Simulation summary

Crystal; Space group; Theory; Real permittivity ε′ at 633 nm; Imaginary part of the dielectric constant at a wavelength of 633 nm
AlZr4N2S; P-6m2; r²SCAN; 0.77; 18